compound & symmetry & method & result \\
\hline
PdAg$_{2}$O$_{2}$ & No. 71 & r2SCAN+rVV10 & calculated density 8.81 g/cc; decomposition energy ΔE$_{d}$ (compound minus competing phases) 29 meV atom⁻¹; E$_{coh}$ 3.64 eV per atom \\
CsRb2As & Pmmn & r2SCAN & calculated density 3.99 g/cc; decomposition energy ΔE$_{d}$ (compound minus competing phases) 11 meV atom⁻¹; E$_{coh}$ 1.66 eV per atom \\
vanadium oxyphosphate & No. 129 & r2SCAN+rVV10 & calculated density 3.40 g/cc; decomposition energy ΔE$_{d}$ (compound minus competing phases) 9 meV atom⁻¹; E$_{coh}$ 5.71 eV per atom \\
Al$_{2}$CuCl$_{7}$ & No. 9 & r2SCAN+rVV10 & calculated density 2.49 g/cc; decomposition energy ΔE$_{d}$ (compound minus competing phases) 32 meV atom⁻¹; E$_{coh}$ 3.66 eV per atom \\
Zr2Nb3Sb3 & P63/mcm & PBE & calculated density 8.18 g/cc; decomposition energy ΔE$_{d}$ (compound minus competing phases) 276 meV atom⁻¹; E$_{coh}$ 5.41 eV per atom; total DOS at the Fermi energy 0.89 per eV per atom \\
TcNb$_{4}$Si$_{3}$ & No. 140 & r2SCAN & calculated density 7.48 g/cc; decomposition energy ΔE$_{d}$ (compound minus competing phases) 35 meV atom⁻¹; E$_{coh}$ 6.43 eV per atom; total DOS at the Fermi energy 0.61 per eV per atom \\
Tl$_{2}$CsSbTe$_{4}$ & No. 121 & r2SCAN+rVV10 & calculated density 6.37 g/cc; E$_{coh}$ 2.70 eV per atom \\
LiCd2FeTe4 & Pm & r2SCAN+rVV10 & calculated density 5.27 g/cc; decomposition energy ΔE$_{d}$ (compound minus competing phases) 87 meV atom⁻¹; E$_{coh}$ 2.83 eV per atom \\